Computed values

At the PBE+U level, a sheet of CdMnCl4 shows a largest on-site spin moment of 4.642 Bohr magnetons.
According to DFT-PBEsol, monoclinic MgMnTe₂ in Cm has a largest on-site spin moment of 4.132 Bohr magnetons.